DFT results

Compound  Symmetry  System  Theory  Remark  Surface energy σ [J m⁻²]  expt.
NiSi5  P-3m1  (10-12) surface, no spin  r²SCAN  -  1.5  -
CoBr2  Pnma  (100) surface  r2SCAN+rVV10  -  0.3  -
PdRu₃Fe₄  P6̄m2, no. 187  (112̄0)-oriented surface  r²SCAN  -  2.3  -
Fe7Ge  Im-3m  (321) surface  r2SCAN+rVV10  -  2.7  -
L21 CrCo₂Ge  -  (111)-oriented surface  r2SCAN+rVV10  -  2.9  -
TcSrO₃  Pnma, no. 62  (010)-oriented surface  r²SCAN  -  1.4  -
TaAlSrBaO₆  F4̄3m, no. 216  (110)-oriented surface  r²SCAN  may be polar  3.6  -
Ga₃In₄P₃Se₆  F222, no. 22  (111)-oriented surface  r2SCAN+rVV10  -  0.7  -
CsAgI2  Cmc21  (110) surface  r²SCAN  perhaps lowered by a distortion  0.1  -
GdLa₂O₄  P3̄m1, no. 164  (011̄6)-oriented surface  r²SCAN  -  0.8  -
Mn₂CoNaS₄  Pmn2₁, no. 31  (010)-oriented surface  r²SCAN  -  0.4  -
MnZn2  Fd-3m  (211) surface  r²SCAN  -  1.4  -
LiGeTe2  P2/m  (001) surface  r2SCAN+rVV10  -  0.3  -
Sr3V2O8  R-3m  (0001) surface  r²SCAN  -  0.8  -
NiMn₃Y₂  R3̄m, no. 166  (0001)-oriented surface  r²SCAN  -  1.4  -
SnZrSe₃  Pnma, no. 62  (001)-oriented surface  r²SCAN  -  0.1  -
Co3MoN4  P-43m  (221) surface, no spin  GGA-PBEsol  -  1.3  -
Hf2TeSe  P-6m2  (21-30) surface  r²SCAN  -  0.9  -
Nb₂MgN₄  Fd3̄m, no. 227  (311)-oriented surface  r²SCAN  -  1.5  -
Ca4P2Te  I-42d  (110) surface  r2SCAN+rVV10  -  0.9  -
Au₄Ti  I4/m, no. 87  (110)-oriented surface  r²SCAN  -  1.3  -
ordered Mg₀.₂₅Cd₀.₇₅S  I4̄2m, no. 121  (001)-oriented surface  r²SCAN  -  0.7  -
L10 AlMn  -  (201)-oriented surface  r²SCAN  -  1.8  -
SnPO3Cl3  P-1  (101) surface  r²SCAN  -  0.1  -
LiBe₄H₂₁B₄  P4̄, no. 81  (001)-oriented surface  r²SCAN  -  0.1  -
LiMgHf2Ir2AlSn  R3m  (0001) surface  r²SCAN  may be polar  1.7  -
Bi₃Pd₅Ba  Cmcm, no. 63  (130)-oriented surface  r²SCAN  -  0.7  -
Al₃ZnMn₂  Pmma, no. 51  (001)-oriented surface  r²SCAN  -  1.3  -
ZrGeSiO₆  P312, no. 149  (112̄0)-oriented surface  r²SCAN  -  1.5  -
Tl2Se2O7  P1  (001) surface  r²SCAN  perhaps lowered by a distortion  0.2  -
RuHoB₂  Pnma, no. 62  (101)-oriented surface  r²SCAN  -  1.9  -
post-aragonite CaCO₃  -  (111)-oriented surface  r²SCAN  -  0.2  CaCO3 (R-3c): surface energy = 0.23 J/m² (experimental)